Computed values

Co4Pd3Pt3Ni2 (P1) / SevenNet-l3i5 (machine-learned potential) / formation energy 0.01 eV per atom